Simulation summary

Pt4CuAl3 (C2/m) by BEEF-vdW → density of states N(E) averaged over approximately E_F ± 0.4 eV 0.271 states/eV per atom
Pd2CuAl3 (P-3m1), neutral Pd-on-Cu antisite, 36-atom cell by r2SCAN → density of states N(E) averaged over approximately E_F ± 0.4 eV 0.227 states/eV per atom
Au9In3Bi2Sb (R3) by vdW-DF3-opt2 → density of states N(E) averaged over approximately E_F ± 0.4 eV 0.346 states/eV per atom
HfPdNiAl (P63mc) by r2SCAN+rVV10 → density of states N(E) averaged over approximately E_F ± 0.4 eV 0.501 states/eV per atom
L10 NiPt (P4/mmm), Li substituting for Pt, 1 in 16 by r2SCAN → density of states N(E) averaged over approximately E_F ± 0.4 eV 0.935 states/eV per atom, electron spin polarization in an energy window around E_F -56.07 %, M_tot per cell 19.79 μB, largest on-site spin moment 0.972 μB
Zr6B2CS3 (P-1) by OFR2 → density of states N(E) averaged over approximately E_F ± 0.4 eV 0.335 states/eV per atom
K2Ni4TeSe3 (Amm2) by HSE06 → density of states N(E) averaged over approximately E_F ± 0.4 eV 0.358 states/eV per atom
β1-Cu3Al (Fm-3m), substitutional Cr impurity at the Cu site (next to 4 Al and 4 Cu), 1-in-24 replacement by AM05 → density of states N(E) averaged over approximately E_F ± 0.4 eV 0.320 states/eV per atom, electron spin polarization in an energy window around E_F -14.62 %, largest on-site spin moment 2.820 μB